DFT results

Formula, System, Method, Remark, Result
saddle point for the gas-phase InF3 + CH3SH → In(CH3S)F2 + HF protonolysis reaction, via the spin-singlet route, ωB97X-D3(BJ), -, absolute value of the imaginary frequency 837 cm⁻¹; Hirshfeld partial charge summed over the first reactant's atoms -0.19 e
saddle point for the gas-phase Zr(OH)2Cl2 + H2O → Zr(OH)3Cl + HCl protonolysis reaction, via the spin-singlet route, ωB97X-D3(BJ), -, absolute value of the imaginary frequency 300 cm⁻¹; Hirshfeld partial charge summed over the first reactant's atoms 0.03 e
transition state of the gas-phase protolysis Ni(Me-amd)2 + HI → Ni(Me-amd)I + HMe-amd, "singlet path, step 2 of 2; HMe-amd: N,N'-dimethylacetamidine, Me-amd: N,N'-dimethylacetamidinate", ωB97X-D3(BJ), spin-contaminated, absolute value of the imaginary frequency 47 cm⁻¹; Hirshfeld partial charge summed over the first reactant's atoms 0.35 e; magnitude of the net spin population on the first reactant's atoms 0.04
TS of the oxidative addition RuCl2(CO)2(g) + CH4(g) → RuH(CH3)Cl2(CO)2(g), "S = 0 pathway, step 1 of 2", ωB97X-D3(BJ), -, absolute value of the imaginary frequency 66 cm⁻¹; Hirshfeld partial charge summed over the first reactant's atoms 0.00 e
transition state for the gas-phase ligand-exchange reaction RhCl(CO)2 + GeH4 → RhH(CO)2 + GeH3Cl, "S = 0 pathway, step 1 of 2", ωB97X-D3(BJ), -, absolute value of the imaginary frequency 33 cm⁻¹; Rh–Ge distance for the extra bond between the two reactants 2.42 Å; Rh–Ge Mayer BO (additional inter-reactant bond) 0.71; Hirshfeld partial charge summed over the first reactant's atoms -0.02 e
transition state of the gas-phase protolysis Ru(CH2CHCH2)2(cod) + CH3OH → Ru(CH2CHCH2)(CH3O)(cod) + CH3CHCH2, "singlet path; cod: 1,5-cyclooctadiene", ωB97X-D3(BJ), -, absolute value of the imaginary frequency 1133 cm⁻¹; Hirshfeld partial charge summed over the first reactant's atoms 0.08 e
saddle point for the gas-phase GeH4 + CH3C(O)OH → GeH3OC(CH3)(O) + H2 protonolysis reaction, via the spin-singlet route, ωB97X-D3(BJ), -, absolute value of the imaginary frequency 1053 cm⁻¹; Ge–H distance for the extra bond between the two reactants 2.31 Å; Ge–H Mayer BO (additional inter-reactant bond) 0.14; Hirshfeld partial charge summed over the first reactant's atoms 0.07 e
transition state of the gas-phase protolysis NbH3Cp2 + CH3OH → NbH2(CH3O)Cp2 + H2, via the spin-singlet route, ωB97X-D3(BJ), -, absolute value of the imaginary frequency 721 cm⁻¹; Nb–H distance for the extra bond between the two reactants 2.14 Å; Nb–H Mayer BO (additional inter-reactant bond) 0.17; Hirshfeld partial charge summed over the first reactant's atoms 0.26 e
transition state of the gas-phase abstraction Sb(N(CH3)2)3 + H → Sb(CH3NCH2)(N(CH3)2)2 + H2, doublet pathway, ωB97X-D3(BJ), -, absolute value of the imaginary frequency 1052 cm⁻¹; Hirshfeld partial charge summed over the first reactant's atoms 0.07 e; net spin population (α − β) on the first reactant moiety 0.49
the transition state of the gas-phase oxidative addition RhCp(CO) + H2S → RhHCp(SH)(CO), singlet path, ωB97X-D3(BJ), -, absolute value of the imaginary frequency 611 cm⁻¹; Hirshfeld partial charge summed over the first reactant's atoms -0.10 e
transition state for the protolysis reaction RuCl4 + (CH3)3CNH2 → Ru((CH3)3CNH)Cl3 + HCl in the gas phase, via the spin-singlet route, ωB97X-D3(BJ), -, absolute value of the imaginary frequency 417 cm⁻¹; Hirshfeld partial charge summed over the first reactant's atoms -0.11 e
the transition state of the gas-phase silylation NiCp(NO) + SiH4 → Ni(SiH3)(NO) + CpH, singlet path, ωB97X-D3(BJ), spin-contaminated, absolute value of the imaginary frequency 956 cm⁻¹; Ni–H distance for the extra bond between the two reactants 1.52 Å; Ni–H Mayer BO (additional inter-reactant bond) 0.50; Hirshfeld partial charge summed over the first reactant's atoms 0.11 e; magnitude of the net spin population on the first reactant's atoms 0.02
transition state of the gas-phase protolysis CrO2Cl2 + HN(CH3)2 → CrO2(N(CH3)2)Cl + HCl, via the spin-singlet route, ωB97X-D3(BJ), -, absolute value of the imaginary frequency 482 cm⁻¹; Hirshfeld partial charge summed over the first reactant's atoms -0.28 e
"TS2 (aqueous Zr–O cleavage by HF2⁻, Zr(OH)2F-OZr(OH)3 cluster model of ZrO2)", "3 further explicit waters, etchant at 1 mol/L, a path on which the metal first binds the new group; at this point: Zr-F forms", B3LYP-D4/C-PCM, -, absolute value of the imaginary frequency 84 cm⁻¹; angle between the forming bond and the leaving-group bond 59 deg
transition state of the gas-phase ligand exchange Ti(CH3)CpCl2 + Al(CH3)3 → Ti(CH3)2CpCl + Al(CH3)2Cl, "S = 0 pathway, step 1 of 2", ωB97X-D3(BJ), -, absolute value of the imaginary frequency 83 cm⁻¹; Hirshfeld partial charge summed over the first reactant's atoms 0.22 e
transition state of the gas-phase ligand exchange Rh(hfac)(CO)2 + AlH(CH3)2 → RhH(CO)2 + Al(hfac)(CH3)2, "singlet path, step 2 of 2; hfac: hexafluoroacetylacetonate", ωB97X-D3(BJ), -, absolute value of the imaginary frequency 68 cm⁻¹; Rh–Al distance for the extra bond between the two reactants 2.65 Å; Rh–Al Mayer BO (additional inter-reactant bond) 0.27; Hirshfeld partial charge summed over the first reactant's atoms 0.09 e
transition state of the gas-phase oxidative addition NbCp(CO)3 + H2O → NbHCp(OH)(CO)3, via the spin-singlet route, ωB97X-D3(BJ), -, absolute value of the imaginary frequency 1356 cm⁻¹; Hirshfeld partial charge summed over the first reactant's atoms 0.19 e
transition state of the gas-phase protolysis Pt(CH3O)(CH3)(cod) + CH3OH → Pt(CH3O)2(cod) + CH4, "singlet path; cod: 1,5-cyclooctadiene", ωB97X-D3(BJ), -, absolute value of the imaginary frequency 1421 cm⁻¹; Hirshfeld partial charge summed over the first reactant's atoms 0.20 e
transition state for the gas-phase ligand-exchange reaction NbI5 + SiCl4 → NbClI4 + SiCl3I, via the spin-singlet route, ωB97X-D3(BJ), -, absolute value of the imaginary frequency 59 cm⁻¹; Hirshfeld partial charge summed over the first reactant's atoms 0.15 e
transition state for the gas-phase ligand-exchange reaction Sn(CH3)4 + BH3 → SnH(CH3)3 + BH2CH3, via the spin-singlet route, ωB97X-D3(BJ), -, absolute value of the imaginary frequency 292 cm⁻¹; Sn–B distance for the extra bond between the two reactants 2.72 Å; Sn–B Mayer BO (additional inter-reactant bond) 0.15; Hirshfeld partial charge summed over the first reactant's atoms 0.25 e
transition state of the gas-phase ligand exchange Rh(EtCp)(cod) + AlCl3 → Rh(cod)Cl + Al(EtCp)Cl2, "singlet path, step 1 of 2; cod: 1,5-cyclooctadiene", ωB97X-D3(BJ), -, absolute value of the imaginary frequency 64 cm⁻¹; Hirshfeld partial charge summed over the first reactant's atoms 0.37 e
the transition state of the gas-phase oxidative addition RuCl2(CO)2 + HI → RuHCl2I(CO)2, "singlet path, step 1 of 2", ωB97X-D3(BJ), -, absolute value of the imaginary frequency 738 cm⁻¹; Hirshfeld partial charge summed over the first reactant's atoms -0.17 e
the transition state of the gas-phase protolysis Al(CH3)ClF + HF → AlClF2 + CH4, singlet path, ωB97X-D3(BJ), -, absolute value of the imaginary frequency 657 cm⁻¹; Hirshfeld partial charge summed over the first reactant's atoms -0.05 e
the transition state of the gas-phase protolysis RhF6 + HCOOH → Rh(HCOO)F5 + HF, "quartet path, step 3 of 3", ωB97X-D3(BJ), -, absolute value of the imaginary frequency 112 cm⁻¹; Hirshfeld partial charge summed over the first reactant's atoms -0.24 e; net spin population (α − β) on the first reactant moiety 2.03